First-principles data

We ran r²SCAN on the (110) surface of Zn2Sn2As3N (space group C2) and found that its surface energy is 0.71 J/m².

We ran r²SCAN on a LaPt₂Si(110) slab (space group Cmcm) and found that its surface energy is 1.23 J/m².

We ran r²SCAN on a BeCl₄Li₂(111) slab (space group Pnma) (remark: perhaps lowered by a distortion) and found that its surface energy is 0.26 J/m².

We ran r²SCAN on the (012) surface of Nb6Sn5 (space group Immm) and found that its surface energy is 1.56 J/m².

When an AlCuNi(010) slab (space group Cmcm) (without spin polarization) is calculated with r²SCAN, the surface energy is 1.85 J/m².

We ran r²SCAN on the (310) surface of Co3PdN (space group Pm-3m) and found that its surface energy is 2.06 J/m².

When the (102) surface of NaLa(CO3)2 (space group Pmc21) is calculated with r²SCAN+rVV10 (remark: may be polar), the surface energy is 0.78 J/m².

We ran r²SCAN on a CN₂OSr₂(111) slab (space group Pnma) and found that its surface energy is 0.65 J/m².

When the (10-13) surface of Li4MgGe (space group P6/mmm) is calculated with r²SCAN, the surface energy is 0.71 J/m².

We ran r²SCAN on the (11-1) surface of PtSi3P2 (space group P1) (remark: may be polar) and found that its surface energy is 1.38 J/m².

When a Fe₂Ge(0001) slab (space group P3̄m1) is calculated with r²SCAN, the surface energy is 1.00 J/m².

We ran r²SCAN on a tetragonal F₆KRb₂Sc(110) slab and found that its surface energy is 0.40 J/m².

We ran r²SCAN+D4 on the (101) facet of dimorphite (As₄S₃) and found that its surface energy is 0.13 J/m².

We ran r²SCAN on the (110) surface of SrZrF6 (space group Cmme) and found that its surface energy is 0.45 J/m².

We ran r²SCAN+rVV10 on the (01-18) surface of RbInBr2 (space group R-3m) (remark: perhaps lowered by a distortion) and found that its surface energy is 0.16 J/m².

When a LaPt₃Si(001) slab (space group P4mm) is calculated with r²SCAN, the surface energy is 1.35 J/m².

We ran r²SCAN+rVV10 on the (103) surface of ScSbTe3 (space group Pnma) and found that its surface energy is 0.29 J/m².

We ran r²SCAN on the (010) surface of LaMn2GeN (space group Cmcm) and found that its surface energy is 1.37 J/m².

When an AlCo₄Mn₃(001) slab (space group I4/mmm) is calculated with r²SCAN, the surface energy is 2.22 J/m².

When the (11-1) surface of C7H4OClF (space group P21/c) is calculated with r²SCAN+rVV10, the surface energy is 0.14 J/m².

When a columbite MnNb₂O₆(211) slab is calculated with r²SCAN, the surface energy is 1.01 J/m².

When an AlSbTa₆(201) slab (space group Pm3̄) is calculated with r²SCAN, the surface energy is 2.27 J/m².

We ran r²SCAN on a CuPdS₂(103) slab (space group P4₂/mmc) and found that its surface energy is 0.64 J/m².

When a chalcopyrite As₂SnZn(101) slab (space group I4̄2d) is calculated with r²SCAN (remark: may be polar), the surface energy is 0.80 J/m².